Calculated properties

We ran a mean-field microkinetic model on RPBE//rev-vdW-DF2 (worse than guessing on published processes) on thermal ALD of TiSi on Si-terminated TiSi(210) (axes b < c < a) from Ti(N(CH3)2)4, then Si2H6 (doses: 10 Pa for 2 s then 100 Pa for 10 s, with 5 s purges) (remark: this model missed its lab check; growth from the precursor alone may be false; the model has no sink for the precursor's carbon, so any that stays limits growth; saturation is unsure, as dense layers rebuild the surface; no growth of TiSi; that may be false, as this functional puts deposition too far uphill) and found that its net Si growth per cycle (100 °C) is 0.00 atoms/nm², its net Ti growth per cycle (100 °C) is 0.00 atoms/nm², its net Si growth per cycle (200 °C) is 0.00 atoms/nm², its net Ti growth per cycle (200 °C) is 0.00 atoms/nm², its net Si growth per cycle (300 °C) is 0.00 atoms/nm² and its net Ti growth per cycle (300 °C) is 0.00 atoms/nm². When the Si(OH)3-NHSi(OH)3 + H3PO4 reaction in water (Si–N bond breaking, silicon nitride cluster model) (3 further explicit waters, etchant at 1 mol/L, associative path) is calculated with PBE0-D3(BJ)/SMD//B3LYP-D4 (remark: this method missed its lab check; in ωB97M-V/SMD it lies below a neighboring minimum, so is no barrier from that side), the Gibbs energy of the second transition state relative to the separated reactants (H transfer, 25 °C) is 7.8 kJ/mol. We ran r2SCAN+rVV10 on Pca2₁ HfO2 with 18.8% Tb on cation sites, compensated by vacancies on 4.69% of O sites (stress-free, one quasi-random Hf26Tb6O61 cell, single domain, axis 1 the long one and 3 along the polarization as counted from fluorite) (remark: not checked against measurements; the polar phase is strongly distorted) and found that its piezoelectric constant e33 is -0.84 C/m², its piezoelectric constant e31 is -0.03 C/m², its piezoelectric constant e32 is -0.77 C/m², its piezoelectric constant e15 is 0.26 C/m² and its piezoelectric constant e24 is 0.44 C/m². We ran transition-state theory on rev-vdW-DF2//r2SCAN+rVV10 on the etch step (*Ge)(*GeH)2GeH + HCl(g) → (*GeH)2GeHCl + *GeH (HCl breaking the Ge-Ge back bond) on H-terminated Ge(110) (one H per surface Ge atom) (1.36 nm² cell) (remark: r2SCAN+rVV10 missed its lab check on barriers) and found that its log10 of the rate of crossing the barrier in s⁻¹ (from the gas at 1 Torr, per free site, 25 °C) is -24.0, its log10 of the rate of crossing the barrier in s⁻¹ (from the gas at 1 Torr, per free site, 250 °C) is -12.2, its log10 of the rate of crossing the barrier in s⁻¹ (from the gas at 1 Torr, per free site, 600 °C) is -5.9 and its log10 of the rate constant of crossing the barrier in s⁻¹ (from the adsorbed state, 25 °C) is -17.3.